DFT results

With DFT-r2SCAN, we obtain for the (11-23) surface plane of rhombohedral Sc17SnB36 [R-3m] a γ_surf of 2.58 J/m2.
Calculations on the (11-20) surface of KSnAs [P63mc] with r2SCAN+rVV10 yield a γ_surf of 0.62 J/m2.
With r2SCAN+rVV10, we obtain for the (011) surface of Rb2AgNbSe4 [Fddd] a γ_surf of 0.22 J/m2.
With r2SCAN+rVV10, we obtain for the (001) surface plane of tetragonal Sc5Bi4Se [I4/mmm] a γ_surf of 0.58 J/m2.
Calculations on the (110) surface plane of orthorhombic YAlGe [Cmcm] with DFT-r2SCAN yield a γ_surf of 1.21 J/m2.
With DFT-r2SCAN, we obtain for the (001) surface plane of tetragonal Sc4Bi2O [I4/mmm] a γ_surf of 0.52 J/m2.
With DFT-r2SCAN, we obtain for the (110) surface plane of monoclinic HfV47N24 [Cm] a γ_surf of 3.01 J/m2.
Calculations on the (112) surface of La2TiPd9 [P4/mmm] with DFT-r2SCAN yield a γ_surf of 1.41 J/m2.
With DFT-r2SCAN, we obtain for the (111) surface of CuAl7 [Fm-3m] a γ_surf of 0.90 J/m2.
With DFT-r2SCAN, we obtain for the (100) surface plane of cubic MnSc2O4 [Fd-3m] a γ_surf of 1.29 J/m2.
With r2SCAN+rVV10, we obtain for the (10-2) surface plane of monoclinic Lu2MgTe4 [P2/m] a γ_surf of 0.53 J/m2.
With r2SCAN+rVV10, we obtain for the (0001) surface plane of rhombohedral Bi2AsTe [R-3m] a γ_surf of 0.46 J/m2.
Calculations on the (10-1) surface of Cd3UO6 [P21/c] with DFT-r2SCAN yield a γ_surf of 0.93 J/m2.
Calculations on the (001) surface plane of monoclinic Sn7W8TcO32 [C2] with DFT-r2SCAN yield a γ_surf of 0.47 J/m2.
With DFT-r2SCAN, we obtain for the (210) surface plane of cubic ZrZn [Pm-3m] a γ_surf of 2.00 J/m2.
With r2SCAN+rVV10, we obtain for the (101) surface of Sb3TeS6 [P21/m] a γ_surf of 0.27 J/m2.